Calculated properties

CsSmHgTe$_3$ (Cmcm) by HSE (remark: without spin-orbit coupling) -> complexity factor of the holes in HSE06 1.8, hole mass in HSE06, in the lightest direction 0.18 mₑ, hole mass in HSE06, in the heaviest direction 1.88 mₑ, least vertical distance from the holes' band to the next, near its edge, in HSE06 0.10 eV, assured complexity factor of the holes in HSE06 1.8, assured density-of-states mass of the holes in HSE06 0.63 mₑ
Cd$_2$Sn$_2$Sb$_3$As (C2) by HSE -> complexity factor of the holes in HSE06 0.8, hole mass in HSE06, in the lightest direction 0.18 mₑ, hole mass in HSE06, in the heaviest direction 0.41 mₑ, least vertical distance from the holes' band to the next, near its edge, in HSE06 0.07 eV, assured complexity factor of the holes in HSE06 0.8, assured density-of-states mass of the holes in HSE06 0.24 mₑ
3C-silicon carbide (F$\bar{4}$3m) by HSE -> complexity factor of the holes in HSE06 8.5, hole mass in HSE06, in the lightest direction 0.68 mₑ, hole mass in HSE06, in the heaviest direction 0.68 mₑ, least vertical distance from the holes' band to the next, near its edge, in HSE06 0.00 eV, assured complexity factor of the holes in HSE06 8.5, assured density-of-states mass of the holes in HSE06 2.84 mₑ
Si$_{16}$BC$_{14}$N (P$\bar{4}$2m) by HSE -> complexity factor of the holes in HSE06 6.2, hole mass in HSE06, in the lightest direction 0.79 mₑ, hole mass in HSE06, in the heaviest direction 0.93 mₑ, least vertical distance from the holes' band to the next, near its edge, in HSE06 0.01 eV, assured complexity factor of the holes in HSE06 6.2, assured density-of-states mass of the holes in HSE06 2.80 mₑ